Simulation summary

Crystal  Space group  Method  Result
cubic intermetallic Y2IrZn  Fm-3m  DFT (r2SCAN)  450 nm reflectance 38 %; 550 nm reflectance 31 %; 633 nm reflectance 32 %; 650 nm reflectance 37 %
tetragonal intermetallic Th2Au  I4/mcm  DFT (r2SCAN)  electronic density of states N(E_F) with SO coupling 1.15 per eV per atom
orthorhombic intermetallic La2CuZn5  Cmcm  DFT (r2SCAN)  Im ε_inter at ħω = 0.5 eV 103; Im ε_inter at ħω = 0.75 eV 73; Im ε_inter at ħω = 1 eV 46; Im ε_inter at ħω = 1.25 eV 35; Im ε_inter at ħω = 1.5 eV 23; Im ε_inter at ħω = 2 eV 16
monoclinic BMnO3  P21/m  r2SCAN+U  heat of formation -2.29 eV per atom
monoclinic C12H12CdI2N2  C2/c  r2SCAN+rVV10  occupation n_2p per C atom 2.8; centroid of the occupied C 2p PDOS (E_VBM = 0) -5.33 eV; occupation n_5p per I atom 5.6; centroid of the occupied I 5p PDOS (E_VBM = 0) -1.70 eV
tetragonal ordered Mg0.5Cd0.5S  P4/mmm  r2SCAN shifted to the HSE06 gap  refractive index in the long-wavelength limit 2.47; high-frequency dielectric constant 6.11; n at 589 nm 2.61; birefringence Δn at long wavelengths 0.003; birefringence (λ = 589 nm) 0.006; direct optical absorption onset E_onset at 1 μm⁻¹ 2.57 eV
Rb4Au6Se3S2  P31m  r2SCAN+rVV10  principal component of the electric field gradient at the selenium site -28.0 ×10²¹ V/m²; η of the EFG at Se 0.11; principal component of the electric field gradient at the sulfur site -2.79 ×10²¹ V/m²; η of the EFG at S 0.00; abs(C_Q) for S 4.69 MHz; highest nuclear quadrupole resonance frequency of sulfur 2.34 MHz
GaSn2Bi  P4/mmm  hybrid DFT (HSE06)  bandgap calculated with spin–orbit coupling (SOC) 0.00 eV
Cs4AuICl2  I4/mmm  r2SCAN+rVV10 shifted to the HSE06 gap  refractive index in the long-wavelength limit 1.76; high-frequency dielectric constant 3.09; n at 589 nm 1.82; birefringence Δn at long wavelengths 0.007; birefringence (λ = 589 nm) 0.016; reciprocal dispersive power 16
monoclinic zirconium nickel copper phosphide Zr4NiCuP2  Pm  DFT (r2SCAN)  average Bader volume per Zr atom 14.9 Å3; average Bader volume per Ni atom 17.5 Å3; average Bader volume per Cu atom 17.6 Å3; average Bader volume per P atom 20.2 Å3
tetragonal intermetallic Rb2CaYbBi2  P-4m2  hybrid DFT (HSE06)  theoretical direct band gap 1.42 eV; bandgap calculated with spin–orbit coupling (SOC) 0.84 eV; theoretical smallest same-k valence-to-conduction gap with SOC 0.87 eV
C22H18Cl4O4  C2/m  r2SCAN+rVV10  electron effective mass along [010] 0.31 m_e; m_e*[100] 5.7 m_e